Simulation summary

DFT (r2SCAN) predicts that Rh2PdZn3 [P4/mmm, No. 123] (at 4 GPa) has a lowest optical phonon at the zone centre (negative if imaginary) of 109.7 cm⁻¹. optB88-vdW gives K3AgCl4 [Cmmm, No. 65] a lowest optical phonon at the zone centre (negative if imaginary) of 45.55 cm⁻¹. hybrid DFT (HSE06) gives Ca2Au3Si [R-3m, No. 166] (fixed Ca2Pd3Si cell) a lowest optical phonon at the zone centre (negative if imaginary) of 50.47 cm⁻¹. HSE06+D3(BJ) predicts that LiRhF4 [Cmmm, No. 65] has a lowest optical phonon at the zone centre (negative if imaginary) of 62.97 cm⁻¹.